- molybdenite (MoS$_2$) (P6$_3$/mmc, no. 194), Ti substitutional on Mo neighboring an O substitutional on S, 2H polytype, at the measured lattice, charge 0, Cs symmetry, atom: the defect's O, with 1 Ti and 2 Mo as neighbours: r2SCAN single-atom (Einstein) wavenumber (stiffest axis, with all other atoms held) 526 cm-1, single-atom (Einstein) wavenumber (middle axis, with all other atoms held) 468 cm-1, single-atom (Einstein) wavenumber (softest axis, with all other atoms held) 457 cm-1
- solution-phase oxidation of the Ge-Ge linkage of GeH$_2$(OH)-GeH$_3$ (a molecular cluster representing germanium) by H$_2$O$_2$ together with HCl in water, stepwise oxidation by 1 molar preassociated etchant with 3 added explicit waters: B3LYP-D4/C-PCM (remark: this method missed its lab check; ωB97M-V's barriers for Ge and SiGe are far above those from measured etch rates) Gibbs energy rise at 25 °C (between the two points that set ωB97M-V's barrier) 90.9 kJ/mol